Simulation summary

Task: estimate the r2SCAN result for In2Ga6Sn (space group P-3m1).
Answer: mean Bader charge (In) 0.31 e, mean Bader charge (Ga) -0.09 e and mean Bader charge (Sn) -0.11 e

Q: What does r2SCAN give for Zr2TiPdN (zirconium titanium palladium nitride) (space group P4/mmm, No. 123)?
A: The mean Bader charge (Zr) is 1.52 e, the mean Bader charge (Ti) is 1.20 e, the mean Bader charge (Pd) is -2.16 e and the mean Bader charge (N) is -2.07 e.